Computed values

The Va_Rh× defect (13-fold site) in YHf₂Rh₃ (space group P4/mmm) (24-site supercell, all Δμ = 0 relative to the elemental phases) was studied in PBEsol, where its formation energy equals 2.35 eV.
Within r2SCAN, the Ti_Mo× defect (8-fold site) in TiTaMo₂ (space group P4mm) (32-site supercell, all Δμ = 0 relative to the elemental phases) is found to have a formation energy of 0.17 eV.
The Cuᵢ× defect in ZrCuSn (space group P31m) (27-site supercell, all Δμ = 0 relative to the elemental phases) was studied in r2SCAN, where its formation energy equals 1.69 eV.
The In_Al× defect in ordered Ag₃In₀.₅Al₀.₅ (space group R3̄) (32-site supercell, all Δμ = 0 relative to the elemental phases) was studied in r2SCAN, where its formation energy equals -0.21 eV.